- tetragonal SrTiO3(001) (clean, TiO2-terminated), etch step CF4(g) → CF2 (on 1 O) + 2 F (each on 1 Ti) (CF4 breaking its C-F bond), 1.21 nm² surface cell: r2SCAN+rVV10 (remark: not checked against measurements) reactant adsorption energy before reaction (negative means binding) -0.35 eV, reaction energy from the separated reactants to the product -2.18 eV
- amorphous mixed oxide of indium, gallium and zinc in the atomic proportions 2:1:1, O atom (bonded to 2 In and 2 Zn; 2.86 Å from the defect) at an O vacancy holding one H (charge -1; as H on metal; the missing O was bonded to 1 In, 1 Ga and 2 Zn; nearest metals In at 1.8 Å, Zn at 2.0 Å, Zn at 2.3 Å, Ga at 2.7 Å and Ga at 3.5 Å): r²SCAN (remark: not checked against measurements; a learned potential made the glass; it may ionize in a larger cell; metals trap two of the electrons, and in HSE06 such forms are almost never as stable as charge +1; without the cell's charged background, about 0.2 eV higher per unit of positive charge; with the core hole its sign may differ) initial-state O 1s core-level binding energy shift relative to the O average in the defect-free film -0.13 eV, initial-state contribution to the O 1s binding energy shift, referenced to the same atom with no defect present 0.06 eV